Computed values

Compound	System	Functional	Remark	Bader effective charge of rhodium in the ground state [e]	q_Bader(Rh) with the core hole (hole charge included) [e]
bare Rh(111) slab	surface Rh atom (bonded to 9 Rh, and to Si of the adsorbate; 0.1 Å above the adsorbate-free surface's top heavy atom; one of 3 alike) beside reacted SiI4 (split into ISi (on Rh) and 3 × I (on Rh)), surface coverage 1.01 nm⁻²	r²SCAN on r²SCAN+rVV10 geometries	other products may be lower	-0.33	-0.37